Task: estimate the r2SCAN meta-GGA result for the (001) surface plane of La4Al3O10 (I4/mmm, No. 139).
Answer: electron work function 2.84 eV

Task: estimate the r2SCAN meta-GGA result for the (110) surface plane of NiIrSi (Pnma, No. 62) (NM calculation).
Answer: electron work function 4.97 eV